First-principles data

According to DFT-PBEsol, the V_{N}⁰ defect (site 1 of 3) in Ga5AlN6 (space group P31m, no. 157) (36-atom cell, from the pure elements) has an E_f of 4.00 eV. According to DFT-PBEsol, the V_{Sb}⁰ defect in Na2Mn2AsSb (space group P4mm, no. 99) (24-atom cell, from the pure elements) has an E_f of 2.81 eV. At the DFT (LDA) level, the V_{C}⁰ defect (site 1 of 8) in SiC4 (space group R3m, no. 160) (40-atom cell, Si-rich) (remark: doubtful: it includes the strain energy of another functional's geometry) shows an E_f of 4.45 eV. According to WC, the Al_{i}⁰ defect in In2GaAl2P5 (space group Cm, no. 8) (30-atom cell, from the pure elements) (remark: doubtful: it includes the strain energy of another functional's geometry) has an E_f of 2.52 eV. According to PBE+D3(BJ), a neutral B interstitial in Ga2BP3 (space group Cc) (36-atom cell, from the pure elements) (remark: doubtful: it includes the strain energy of another functional's geometry) has an E_f of 3.49 eV. According to DFT-PBEsol, the V_{Sc}⁰ defect in ScTaC2 (space group R-3m, no. 166) (28-atom cell, from the pure elements) has an E_f of 8.10 eV. At the DFT-PBEsol level, a neutral Ti vacancy (site 1 of 2) in ZrTi3Si8 (space group Cm) (24-atom cell, from the pure elements) shows an E_f of 3.63 eV. According to DFT (LDA), a neutral P vacancy in zinc-blende GaP (space group F-43m) (32-atom cell, P-rich) has an E_f of 3.63 eV. According to PBE+D3(BJ), the S_{Mo}⁰ defect in TaMoS4 (space group P-3m1, no. 164) (36-atom cell, from the pure elements) has an E_f of 5.90 eV. At the DFT-r2SCAN level, a neutral Ti vacancy in Ti2NbAl9 (space group C2/m) (36-atom cell, from the pure elements) shows an E_f of 2.65 eV. According to MACE-MPA-0 (machine-learned potential), the V_{O}⁰ defect (next to 1 Ge and 2 Sn) in HfSn2GeO8 (space group Immm, no. 71) (24-atom cell, from the pure elements) has an E_f of 3.89 eV. At the DFT-PBEsol level, the V_{Ge}⁰ defect in SiGeO4 (space group Cmmm, no. 65) (under -2.25% of biaxial strain in the (001) plane ({001} on the underlying tetragonal axes), 24-atom cell, from the pure elements) shows an E_f of 11.02 eV. At the MACE-MPA-0+D3(BJ) (machine-learned potential) level, the V_{Se}⁰ defect in a sheet of gallium(II) selenide (36-atom cell, Ga-rich) shows an E_f of 1.56 eV. According to DFT-r2SCAN, the Al_{Ca}⁰ defect in C15 CaAl2 (space group Fd-3m, no. 227) (24-atom cell, Al-rich) has an E_f of 0.85 eV. At the PET-OMat-S (machine-learned potential) level, the V_{N}⁰ defect (next to 1 Al and 3 Sc) in Sc2GaAlN4 (space group P3m1, no. 156) (32-atom cell, from the pure elements) shows an E_f of 3.50 eV. At the PET-OMat-S (machine-learned potential) level, the V_{Te}⁰ defect in CdHgSTe (space group P3m1, no. 156) (36-atom cell, from the pure elements) shows an E_f of 1.22 eV. At the DFT-r2SCAN level, the H_{i}⁰ defect in rock-salt sodium fluoride (space group Fm-3m, no. 225) (32-atom cell, F-rich) (remark: doubtful: it includes the strain energy of another functional's geometry) shows an E_f of 3.06 eV. At the SevenNet-0 (machine-learned potential) level, the Al_{Cu}⁰ defect in AuCuAl4 (space group I422, no. 97) (24-atom cell, from the pure elements) shows an E_f of 0.61 eV. At the DFT-PBE level, the Ge_{Si}⁰ defect in ZrSi4GeN8 (space group I-4, no. 82) (28-atom cell, from the pure elements) shows an E_f of 2.38 eV. At the PBE+D3 level, the Li_{i}⁰ defect in Sn2S3Se (space group Imm2, no. 44) (24-atom cell, from the pure elements) (remark: doubtful: it includes the strain energy of another functional's geometry) shows an E_f of -1.83 eV. According to DFT (LDA), the V_{Ti}⁰ defect in Ti2CN (space group R-3m, no. 166) (28-atom cell, from the pure elements) (remark: doubtful: it includes the strain energy of another functional's geometry) has an E_f of 6.64 eV. At the DFT-PBEsol level, the B_{i}⁰ defect in α-tungsten silicide (27-atom cell, from the pure elements) shows an E_f of 3.35 eV. At the MACE-MPA-0 (machine-learned potential) level, a neutral Si vacancy (site 2 of 2) in HfSi5N8 (space group I-4) (28-atom cell, from the pure elements) (remark: doubtful: the cell, or its vacuum, may be too small for this result) shows an E_f of 7.21 eV. According to DFT-PBE, the Zr_{Hf}⁰ defect (site 2 of 2) in Hf2ZrTiO8 (space group P2, no. 3) (36-atom cell, from the pure elements) (remark: doubtful: it includes the strain energy of another functional's geometry) has an E_f of 0.07 eV. According to DFT-PBE, the V_{Ag}⁰ defect in CaAg (space group Cmcm, no. 63) (24-atom cell, Ag-rich) (remark: doubtful: it includes the strain energy of another functional's geometry) has an E_f of 0.72 eV. According to PBE+D3(BJ), the V_{Nb}⁰ defect in NbWSe4 (space group P-6m2, no. 187) (54-atom cell, from the pure elements) has an E_f of 4.64 eV. At the SCAN level, the V_{As}⁰ defect in CuAu-I InAlAs2 (32-atom cell, from the pure elements) (remark: doubtful: it includes the strain energy of another functional's geometry) shows an E_f of 3.52 eV. At the PBEsol+D3(BJ) level, the F_{i}⁰ defect in alpha-aluminum trifluoride (32-atom cell, Al-rich) (remark: doubtful: it includes the strain energy of another functional's geometry) shows an E_f of 6.03 eV. According to DFT-PBEsol, the V_{O}⁰ defect (site 2 of 3) in Mg3ZnO4 (space group Pmmm, no. 47) (32-atom cell, from the pure elements) has an E_f of 5.58 eV. According to rSCAN, a neutral O interstitial in NaLiO (space group P63/mmc) (24-atom cell, from the pure elements) (remark: doubtful: it includes the strain energy of another functional's geometry) has an E_f of -0.71 eV. At the DFT (LDA) level, the V_{Zr}⁰ defect (site 2 of 2) in HfZr2TiO8 (space group Pm, no. 6) (24-atom cell, from the pure elements) (remark: doubtful: it includes the strain energy of another functional's geometry) shows an E_f of 17.41 eV. According to PBE+D3, a neutral O interstitial in wurtzite AlN (space group P63mc) (36-atom cell, Al-rich) (remark: doubtful: it includes the strain energy of another functional's geometry) has an E_f of 1.25 eV.